* Bi₃TeSe₃ (space group P2₁/m), (010) slab, slab thickness = 6.1 Å: HSE06 work function Φ 4.5 eV
* Sc₂Mn₂CSi₂ (space group I4/mmm), (100) slab, slab thickness = 9.4 Å: r²SCAN+rVV10 (remark: doubtful) work function Φ 3.9 eV
* Ti₂Nb₃N₅ (space group C2/m), (001) slab, slab thickness = 9.7 Å: PBEsol work function Φ 3.3 eV
* Hf₂CoSn (space group P2₁/m), (010) slab, slab thickness = 5.4 Å: PBEsol work function Φ 4.2 eV
* SnO₂ (stannic oxide), antimony at the tin position in a sheet, on 1 of 12 sublattice sites: r²SCAN+D3(BJ) (remark: doubtful) work function Φ 5.1 eV
* Nb3Ge2 (space group P4/mbm), (100) surface, 10.2 Å film: PBEsol work function Φ 4.3 eV
* Heusler TiPd₂Sn (space group Fm-3m), (110) slab, slab thickness = 6.8 Å: PBEsol work function Φ 4.5 eV
* V₃Ru (space group Fm-3m), (110) slab, slab thickness = 10.4 Å: LDA work function Φ 4.9 eV
* Pd₇CuAs₂ (space group I4/mmm), (100) slab, slab thickness = 5.9 Å: optB88-vdW work function Φ 4.7 eV
* Sr₂As (space group I4/mmm), (100) slab, slab thickness = 9.5 Å: optB88-vdW work function Φ 2.4 eV
* Pd₂Ga₂Al (space group P-3m1), (11-20) slab, slab thickness = 8.4 Å: HSE06 work function Φ 4.7 eV
* CrAu8 (space group I4/mmm), (100) surface, 8.6 Å film: r2SCAN work function Φ 5.0 eV
* AgInTiS₃ (space group Cmcm), (010) slab, slab thickness = 7.6 Å: r²SCAN+D3(BJ)-ATM work function Φ 4.4 eV
* MoPt₃Pd₃ (space group P6₃/m), (0001) slab, slab thickness = 11.2 Å: optB88-vdW work function Φ 5.4 eV
* LaRhPdSbAs, slab model of the (100) surface, ca. 9 Å thick, in the ordered crystal's own setting, outermost Rh sites occupied by Ni: r2SCAN work function Φ 4.1 eV
* Nb4Mo (space group I4/m), (101) surface, 8.8 Å film: HSE06 work function Φ 3.6 eV
* Cd₆SSe₅ (space group Cmmm), (100) slab, slab thickness = 8.4 Å: LDA work function Φ 5.5 eV
* CrGa2Sb2 (space group Ibam), (010) surface, 5.8 Å film: PBEsol work function Φ 4.5 eV
* LaCr₂P₂ (space group I4/mmm), (101) slab, slab thickness = 10.7 Å: HSE03 (remark: doubtful) work function Φ 4.2 eV
* HfZrMoZn (space group P4mm), (110) slab, slab thickness = 11.9 Å: r²SCAN-L work function Φ 4.2 eV
* LaRhNiSnAs (space group P4/nmm), (100) slab, slab thickness = 4.3 Å: r2SCAN work function Φ 3.9 eV
* Zr₂InN (space group Cmcm), (001) slab, slab thickness = 9.2 Å: HSE06 work function Φ 3.4 eV
* Ca₂Mg₃Y (space group P4/mmm), (110) slab, slab thickness = 5.4 Å: HISS work function Φ 3.2 eV
* Cs₂ZnSi (space group Cmcm), (010) slab, slab thickness = 7.8 Å: PBEsol (remark: doubtful) work function Φ 1.6 eV